First-principles data

formula; space group; system; functional; remark; result
tetragonal SrAlGa5; P4mm, #99; -; DFT-PBEsol; -; DOS near E_F (about ±0.4 eV) 0.305 states/eV per atom
triclinic ZrTaO4; P-1, #2; vanadium on the Zr site, 1 in every 6 substituted; hybrid DFT (HSE06); -; "DOS near E_F (about ±0.4 eV) 0.174 states/eV per atom; highest spin magnetic moment among all atomic sites 2.329 μ_B"
tetragonal Ti3VC2N2; P4/mmm, #123; neutral vanadium vacancy defect, 32-atom supercell; HISS; -; DOS near E_F (about ±0.4 eV) 0.259 states/eV per atom
Zr3AuN; Pm-3m; -; hybrid DFT (HSE06); -; "DOS near E_F (about ±0.4 eV) 0.462 states/eV per atom; Hill-averaged shear modulus G_H 94.36 GPa; Hill-averaged Young's modulus 239.6 GPa; elastic modulus C11 335.3 GPa; elastic modulus C12 92.30 GPa; elastic modulus C44 79.61 GPa"
trigonal Nb3W2Mo4; P-3m1, #164; vanadium on the Mo site (next to 4 Nb and 4 W), 1 in every 16 substituted; HSEsol; -; DOS near E_F (about ±0.4 eV) 0.439 states/eV per atom
hexagonal SrCo3B2; P6/mmm, #191; -; optB86b-vdW; -; DOS near E_F (about ±0.4 eV) 0.514 states/eV per atom
tetragonal Ca3LaPd4; P4/mmm, #123; -; hybrid DFT (HSE06); -; DOS near E_F (about ±0.4 eV) 0.308 states/eV per atom
hexagonal PtAu3; P-6m2, #187; Pd on the Pt site, 1 in every 9 substituted; DFT-PBEsol; doubtful; DOS near E_F (about ±0.4 eV) 0.412 states/eV per atom
A15 Nb3Bi; -; Sn on the Bi site, 1 in every 8 substituted; DFT-PBEsol; -; DOS near E_F (about ±0.4 eV) 0.821 states/eV per atom
Rh5GaS8; F222; neutral H interstitial, 28-atom cell; DFT (r2SCAN); -; DOS near E_F (about ±0.4 eV) 0.398 states/eV per atom
tetragonal Mg3TaIr4; P4/mmm, #123; Fe on the Ir site, 1 in every 16 substituted; DFT-PBEsol; -; "DOS near E_F (about ±0.4 eV) 0.348 states/eV per atom; spin polarisation near the Fermi level -23.70 %; net spin magnetisation per cell 1.311 μ_B; highest spin magnetic moment among all atomic sites 1.507 μ_B"
Ni3O8; R-3; -; DFT (LDA); not the ground state; "DOS near E_F (about ±0.4 eV) 0.526 states/eV per atom; spin polarisation near the Fermi level 9.04 %; highest spin magnetic moment among all atomic sites 0.822 μ_B"